First-principles data

Crystal  Symmetry  Case  experiment  Method  Conduction band minimum below the vacuum level [eV]
GeBiSbTe4  -  isolated sheet  -  PBE  4.23
(001) monoclinic wolframite scandium niobate surface  -  d_slab = 7.6 Å  -  PBEsol  3.76
orthorhombic SiO2 (silica)  Pna2_1, orthorhombic  (010) surface plane, d_slab = 14.2 Å  SiO2 (amorphous): electron affinity 0.9 eV (298 K)  SCAN  4.29
Hf3Se2S4  -  isolated sheet  -  PBE  5.14